First-principles data

MgCdSn2As4 [I-4], electrons by HSE06 + spin-orbit coupling => thermopower S with 1e+18 carriers/cm³ at 600 K -245 μV K⁻¹, thermopower S with 1e+19 carriers/cm³ at 600 K -96 μV K⁻¹